We ran TASK on near-interface oxygen vacancy in a-HfO₂/a-InGaZn₄O₇ (0.6 Å into the amorphous InGaZn4O7 from interface 1, at a site bonded to 1 Ga + 1 Hf + 1 Zn) (remark: one site in one model; shallow levels aren't counted; a nearby site is lower; a lower state of another sort isn't counted; includes a wider rearrangement of the stack; a lower structure may be missing) and found that its stable defect charge at EF − EV = 0, with EV that of a-InGaZn₄O₇ is 2 e and its q at EF = E_CBM of amorphous InGaZn₄O₇ is 0.00 e.
We ran TASK on O interstitial near the amorphous Al₂O₃/amorphous InGaZn₄O₇ interface (7.0 Å into the amorphous InGaZn4O7 from interface 2, bonded to 1 In + 3 Zn at charge +2, bonded to 1 Ga + 2 In + 1 Zn at charge -2) (remark: one site in one model; shallow levels aren't counted; the defect moves or rebonds away from this site) and found that its stable defect charge at EF − EV = 0, with EV that of a-InGaZn₄O₇ is 0.00 e and its q at EF = E_CBM of amorphous InGaZn₄O₇ is -2 e.